First-principles data

LaCuIn2 (Cmcm), (001) surface, 10.9 Å film; r²SCAN+SOC; workfunction 4.07 eV